Simulation summary

LAK + defect scattering theory run on TiSi2 (space group Fddd), Sn on Ti's site, with a the shortest axis and c the longest (remark: not checked against measurements) finished: residual resistivity in the dilute limit (averaged over directions) = 34.8 μΩ cm per at.%
r2SCAN with a full core hole run on amorphous In-Ga-Zn-O (In:Ga:Zn = 4:2:3), O atom (neighbours Ga at 1.84 Å (which has 4 O), Ga at 1.86 Å (4 O), Ga at 1.94 Å (5 O)), undefected host, quenched structure no. 4, broadening width 1 eV, energies corrected to reproduce the experimental peak in ZnO (remark: not checked against measurements; a learned potential made the glass) finished: peak cross-section of the O K-edge absorption (1st of 2 peaks) = 1.23 Mb, peak cross-section of the O K-edge absorption (2nd of 2 peaks) = 0.67 Mb
DFT-PBEsol run on cubic copper (space group Fm3̄m), W solute atom at the (111) surface, non-reconstructed (557) vicinal, terraces 12.4 Å across bounded by close-packed type-A steps (square-faceted risers), W line density 1 per 7.6 Å of step (remark: not checked against measurements) finished: binding energy to the step (from its best terrace site to its best step site, positive if it gathers at steps) = 0.27 eV, change in the step energy per length (on moving the W from the terrace to the step) = -36 meV/Å, log10 of the ratio of its best step site's occupancy to its best terrace site's (dilute Boltzmann estimate at 25 °C) = 4.6, log10 of the ratio of its best step site's occupancy to its best terrace site's (dilute Boltzmann estimate at 200 °C) = 2.9, log10 of the ratio of its best step site's occupancy to its best terrace site's (dilute Boltzmann estimate at 400 °C) = 2.0
DFT (LDA) run on layered perovskite Sr₃Ti₂O₇ (Ruddlesden-Popper) with 1 La in place of Sr and 1 Sc in place of Ti for every 2 formula units, lowest arrangement found, stress-free, space group P1, the ideal Ruddlesden-Popper cell's axes a ≤ b (remark: the same calculation in r2SCAN+rVV10 missed its lab check; the cell is polar, so this may be a frozen ferroelectric's response) finished: soft-mode frequency along a = 100 cm-1, soft-mode frequency along b = 123 cm-1, soft-mode frequency along c = 200 cm-1, soft-mode share of the ionic permittivity along a = 0.14, soft-mode share of the ionic permittivity along b = 0.23, soft-mode share of the ionic permittivity along c = 0.19
r2SCAN+rVV10 run on HexSH adsorbed on bare RuO2(110), coverage 0.85 per nm², intact (remark: the slab's magnetism is unchecked; the slab's magnetism is probably much exaggerated; at best metastable, as a reacted form is lower in r2SCAN+rVV10) finished: net Bader charge on the adsorbate = 0.34 e, work function change on adsorption = -1.23 eV, magnitude of the adsorbate's Hirshfeld spin moment = 0.00 μB
HSE06 on r2SCAN geometries run on amorphous InGaZnO4 (cooled at 270 K/ps), O atom (neighbours Ga at 1.84 Å (which has 4 O), Ga at 2.00 Å (4 O), In at 2.21 Å (5 O); 2.5 Å from the defect) at an O vacancy (charge +1; the missing O was bonded to 1 In and 2 Ga; nearest metals Ga at 1.5 Å, Ga at 1.7 Å, In at 2.4 Å, In at 3.4 Å and In at 3.7 Å) (remark: not checked against measurements; a learned potential made the glass; this form is never the stable one in HSE06) finished: isotropic ¹⁷O hyperfine coupling = -135 MHz, principal ¹⁷O hyperfine value (smallest in size) = -118 MHz, principal ¹⁷O hyperfine value (middle in size) = -119 MHz, principal ¹⁷O hyperfine value (largest in size) = -166 MHz
ωB97M-V/SMD//B3LYP-D4 run on H₃PO₄-induced splitting of the Si–N bond in a water-solvated silicon nitride cluster (Si(OH)₃-NH₂), with 3 extra explicit water molecules and 1 M etchant, via an associative route (remark: this method missed its lab check) finished: Gibbs energy of the reactant complex relative to the separated reactants (25 °C) = -2.0 kJ/mol, Gibbs energy of the first transition state relative to the separated reactants (Si-O forms, 25 °C) = 2.6 kJ/mol, Gibbs energy of the intermediate relative to the separated reactants (adduct, 25 °C) = -33.7 kJ/mol, Gibbs energy of the second transition state relative to the separated reactants (Si-N breaks, 25 °C) = -7.3 kJ/mol, Gibbs energy of the product complex relative to the separated reactants (25 °C) = -67.5 kJ/mol
scalar-relativistic r2SCAN run on Nb–Hg pair (neutral atoms, isolated), lowest electronic state found, interaction energy divided by the bare nuclear Coulomb repulsion (remark: not checked against measurements) finished: screening function (2.4 Å apart) = 1.03e-05, screening function (2.6 Å apart) = -1.56e-05, screening function (2.8 Å apart) = -2.54e-05
r2SCAN+rVV10 run on regular Si-Si bond near the interface of SiO2 on relaxed Si0.25Ge0.75(001), 0.7 Å into the Si0.25Ge0.75 from interface 2, total charge 0, reaction: Si-Si + H2 → Si-H + H-Si (remark: one path at one site in one model; not checked against measurements) finished: energy of the initial state relative to the neutral site alone and H2 in the gas = 1.30 eV, energy of the final state relative to the neutral site alone and H2 in the gas = 0.92 eV
PBEsol ΔSCF on r2SCAN+rVV10 geometries run on amorphous SiO2 with 4.1 OH per nm², C atom (in C7H8OSi; bonded to H and 2 C; one of 5 alike) of the adsorbed product of the step O-H* + O-SiPh(OMe)2* → (O)2SiPh(OMe)* + MeOH (earlier: SiPh(OMe)3 binds at O-H and loses OMe as MeOH), coverage 0.69 per nm² (remark: its lab check passed, but had no case like this; one small patch, and a learned potential made the glass; the surface is metastable, as it has a lower form; the product may have lower forms) finished: core-level C 1s binding energy (from the vacuum level of the adsorbate-free surface, calibrated to one measured line) = 290.34 eV
r2SCAN+rVV10 run on Cu monomer on a monolayer of Ag strained pseudomorphically to W(110) (remark: this method missed its lab check on metal adatoms; the clean slab's structure differs between functionals; the added element's arrangement is assumed) finished: adsorption energy from the free atom (negative if bound) = -3.138 eV
DFT (r2SCAN) run on amorphous In-Zn mixed oxide with a molar In-to-Zn ratio of 1:1, Zn atom (bonded to 4 O; 3.73 Å from the defect) at an O vacancy holding two H (charge +2; as one H on metal and a hydroxyl; the missing O was bonded to 3 In and 1 Zn; nearest metals Zn at 1.9 Å, In at 2.2 Å, In at 2.2 Å, In at 2.7 Å and Zn at 3.3 Å) (remark: such values missed their lab check; a learned potential made the glass; the structure isn't a minimum in HSE06) finished: quadrupole coupling C_Q of ⁶⁷Zn = 20.6 MHz, field-gradient asymmetry η = 0.78